First-principles data

Task: estimate the SCAN result for a neutral Ga vacancy (4-fold site) in AlGaNAs (No. 156) (32-atom simulation cell, with respect to the elemental phases) (remark: doubtful: it includes the strain energy of another functional's geometry).
Answer: defect formation energy 0.25 eV

Task: estimate the PET-OMat-S (machine-learned potential) result for a neutral N vacancy (site 1 of 8) in SnGe2Si3N8 (No. 6) (28-atom simulation cell, with respect to the elemental phases).
Answer: defect formation energy 3.10 eV